Computed values

According to DFT (PBEsol), KNaTe (P4/nmm) has an electron effective mass of 0.22 m₀.
According to MACE-MPA-0 (machine-learned potential), SrCaGe2N2 (P21/m) (2 + 2 superlattice) has a cell volume per atom of 17.5 Å³/atom.